Calculated properties

GGA-PBEsol run on tetragonal TiNb2Cu in #99, point defect Mo_Ti, 1 of 8 replaced finished: substitution energy E_sub = 0.3 eV